Simulation summary

| crystal | space group | functional | volume [Å³/atom] |
|---|---|---|---|
| Tl2Cu3Br8 | No. 12 | r²SCAN+U+rVV10 | 26.9 |
| C12H10Br2CdN4S2 | No. 15 | r²SCAN+rVV10 | 12.2 |
| CsBaAs3 | No. 12 | r²SCAN+rVV10 | 34.8 |
| Li2SrTiO4 | P3121 | r2SCAN | 12.3 |